Computed values

Crystal & System & Method & Remark & Apparent activation energy relative to the separated neutral dangling bond and gas-phase NH₃ [eV] \\
\hline
near-interface As dangling bond back-bonded to three Ga atoms in HfO₂/GaAs(110) & 1.2 Å into the GaAs from interface 2, the lower (110) face of GaAs against HfO2, total charge 0, reaction: As• + NH3 → As-NH2 + H & RPBE & one path at one site in one model; the released atom ends up bonded, not free; more than one step, with one saddle converged; not checked against measurements & 2.72 \\